First-principles data

Calculations on V₂Nb₂TaN₅ (space group R3m) (at 4 GPa) with DFT-PBE yield a volume of 9.9 Å³ per atom.
Calculations on cobalt monoaluminide (CoAl) (space group R3̄m) (magnetic moments reversed on every other (101̄1) plane) with DFT-PBEsol yield a volume of 11.8 Å³ per atom.
With DFT-PBEsol, we obtain for Hf3Zr3AlGe (space group R-3) a volume of 19.9 Å³ per atom.
With rSCAN, we obtain for AlCo₂Ti (space group P4/mmm) a volume of 12.2 Å³ per atom.
Calculations on PbSi₇ (space group Pm) with DFT-PBE yield a volume of 22.5 Å³ per atom.
With MACE-MPA-0 (machine-learned potential), we obtain for Tl₂CuSr₂O₆ (space group Cmce) (uniaxial strain ∥ [010]: -0.8%) a volume of 15.1 Å³ per atom.
Calculations on rhombohedral BiAlO3 (space group R3c) (-0.75% biaxial strain in the (0001) plane) with DFT-PBEsol yield a volume of 10.9 Å³ per atom.
Calculations on GeSn₃O₄ (space group Cm) (at 2 GPa) with rev-vdW-DF2 yield a volume of 16.1 Å³ per atom.